{"formula": "SrY3Zn4", "sg": "P4/mmm", "case": "neutral Y vacancy (site 3 of 3), 32-atom cell", "xc": "HSE06 hybrid DFT", "density of states N(E) averaged over approximately E_F ± 0.4 eV [states/eV per atom]": 0.536}
{"formula": "niobium tungsten carbide Nb2W5C7", "sg": "P-6m2, hexagonal", "case": "B atom occupying a C lattice site (B_{C}) (site 2 of 4), x_B = 14.3%", "xc": "GGA-PBEsol", "density of states N(E) averaged over approximately E_F ± 0.4 eV [states/eV per atom]": 0.412}
{"formula": "NbB2", "sg": "P-3m1", "case": "Ge substituting for Nb, 1 in 18", "xc": "r2SCAN meta-GGA", "density of states N(E) averaged over approximately E_F ± 0.4 eV [states/eV per atom]": 0.314}
{"formula": "intermetallic HfCuAl2", "sg": "P4/mmm, tetragonal", "case": "neutral Cu-on-Hf antisite defect (Cu_{Hf}), supercell size: 32 atoms", "xc": "r2SCAN meta-GGA", "density of states N(E) averaged over approximately E_F ± 0.4 eV [states/eV per atom]": 0.359}
{"formula": "Ca6Zn5Sn", "sg": "Immm", "xc": "r2SCAN+D3(BJ)-ATM", "density of states N(E) averaged over approximately E_F ± 0.4 eV [states/eV per atom]": 0.527}
{"formula": "Hf3ZrC2N2", "sg": "C2/m", "case": "neutral Hf vacancy (next to 2 C and 4 N), 32-atom cell", "xc": "HSE06 hybrid DFT", "density of states N(E) averaged over approximately E_F ± 0.4 eV [states/eV per atom]": 0.138}
{"formula": "Zr10Ga3Bi3", "sg": "P-62m", "xc": "HSE06 hybrid DFT", "density of states N(E) averaged over approximately E_F ± 0.4 eV [states/eV per atom]": 0.437, "Hill shear modulus [GPa]": 61.90, "Young's modulus (Voigt–Reuss–Hill average) [GPa]": 157.3, "elastic stiffness constant C11 [GPa]": 210.8, "elastic stiffness constant C12 [GPa]": 100.9, "elastic stiffness constant C13 [GPa]": 48.04}
{"formula": "Mo2V2S3Te5", "sg": "P3m1, trigonal", "case": "neutral S-site vacancy (v_{S}) (site 2 of 3), supercell size: 36 atoms", "xc": "rVV10", "density of states N(E) averaged over approximately E_F ± 0.4 eV [states/eV per atom]": 0.382, "spin polarization near E_F [%]": 8.83, "cell spin magnetic moment [μ_B]": 7.046, "maximum atom-resolved spin moment [μ_B]": 1.328}
{"formula": "AgSnBi", "sg": "R-3m", "case": "neutral Ag-on-Sn antisite, 24-atom cell", "xc": "optB88-vdW", "density of states N(E) averaged over approximately E_F ± 0.4 eV [states/eV per atom]": 0.262}
{"formula": "intermetallic CaSn2Bi2", "sg": "Cmcm, orthorhombic", "case": "neutral Sn-site vacancy (V_{Sn}) (site 1 of 2), supercell size: 30 atoms", "xc": "MS-B86bl", "density of states N(E) averaged over approximately E_F ± 0.4 eV [states/eV per atom]": 0.489}
{"formula": "TaMo3Ge4Si4", "sg": "Pm, monoclinic", "case": "Ga atom occupying a Si lattice site (Ga_{Si}) (next to 3 Ge, 3 Mo, 2 Si and 1 Ta), x_Ga = 12.5%", "xc": "GGA-PBEsol", "density of states N(E) averaged over approximately E_F ± 0.4 eV [states/eV per atom]": 0.311}
{"formula": "iridium nickel selenide IrNi3Se8", "sg": "P-3m1, trigonal", "xc": "GGA-PBEsol", "density of states N(E) averaged over approximately E_F ± 0.4 eV [states/eV per atom]": 0.458}
{"formula": "intermetallic Ta2Ru", "sg": "P-3m1, trigonal", "case": "Hf atom occupying a Ta lattice site (Hf_{Ta}) (next to 5 Ru and 3 Ta), substitution level 1/24", "xc": "r2SCAN meta-GGA", "density of states N(E) averaged over approximately E_F ± 0.4 eV [states/eV per atom]": 0.432}
{"formula": "intermetallic MnPtPd2", "sg": "P4/mmm, tetragonal", "case": "Co atom occupying a Mn lattice site (Co_{Mn}), substitution level 1/8", "xc": "r2SCAN meta-GGA", "density of states N(E) averaged over approximately E_F ± 0.4 eV [states/eV per atom]": 0.755, "spin polarization near E_F [%]": -13.81, "cell spin magnetic moment [μ_B]": 37.11, "maximum atom-resolved spin moment [μ_B]": 4.213}
{"formula": "La5B2N4O2", "sg": "P-1, triclinic", "case": "neutral La-site vacancy (V_{La}) (6-fold site), supercell size: 26 atoms", "xc": "HSE12s", "density of states N(E) averaged over approximately E_F ± 0.4 eV [states/eV per atom]": 0.124}
{"formula": "Fe3Sn", "sg": "Fm-3m", "case": "Zn substituting for Fe (next to 4 Fe and 4 Sn), 8.33% Zn", "xc": "r2SCAN meta-GGA", "density of states N(E) averaged over approximately E_F ± 0.4 eV [states/eV per atom]": 0.652, "spin polarization near E_F [%]": -51.84, "cell spin magnetic moment [μ_B]": 28.23, "maximum atom-resolved spin moment [μ_B]": 2.823}
{"formula": "Hf2ZrC2N", "sg": "P-3m1, trigonal", "xc": "r2SCAN+SOC", "density of states N(E) averaged over approximately E_F ± 0.4 eV [states/eV per atom]": 0.151}
{"formula": "Hf8C3N3", "sg": "P-1, triclinic", "xc": "DFT-LDA", "density of states N(E) averaged over approximately E_F ± 0.4 eV [states/eV per atom]": 0.450}
{"formula": "Zr4GaN2S", "sg": "P-6m2", "xc": "r2SCAN-L", "density of states N(E) averaged over approximately E_F ± 0.4 eV [states/eV per atom]": 0.412}
{"formula": "hafnium zirconium oxide HfZr3O", "sg": "R-3m, rhombohedral", "xc": "HSE06 hybrid DFT", "density of states N(E) averaged over approximately E_F ± 0.4 eV [states/eV per atom]": 0.580}
{"formula": "Hf3S3Se2Te", "sg": "P3m1, trigonal", "xc": "optB86b-vdW", "remark": "doubtful", "density of states N(E) averaged over approximately E_F ± 0.4 eV [states/eV per atom]": 0.181}
{"formula": "ZrSeTe", "sg": "Cm, monoclinic", "xc": "rVV10", "density of states N(E) averaged over approximately E_F ± 0.4 eV [states/eV per atom]": 0.275}
{"formula": "Hf6In5Sb", "sg": "Cmmm", "xc": "HSE06 hybrid DFT", "density of states N(E) averaged over approximately E_F ± 0.4 eV [states/eV per atom]": 0.475}
{"formula": "Ti6NO", "sg": "R-3", "xc": "r2SCAN+rVV10", "density of states N(E) averaged over approximately E_F ± 0.4 eV [states/eV per atom]": 0.639}